We ran PET-MAD-S 1.6 (machine-learned potential) on TaSi4C5 (space group P3m1, trigonal) (remark: without LO-TO splitting) and found that its highest optical phonon frequency at Γ is 877 cm⁻¹.
When C10H6O6 (space group C2/c, monoclinic) (at 3 GPa) is calculated with r2SCAN+D3(BJ) (remark: without LO-TO splitting), the highest optical phonon frequency at Γ is 3338 cm⁻¹.
We ran SevenNet-0 (machine-learned potential) on SrCaRh2O6 (space group C2/m, monoclinic) (remark: without LO-TO splitting) and found that its highest optical phonon frequency at Γ is 569 cm⁻¹.
We ran MACE-MPA-0 (machine-learned potential) on HfNiSi2 (space group Cmcm) (remark: without LO-TO splitting) and found that its highest optical phonon frequency at Γ is 486 cm⁻¹.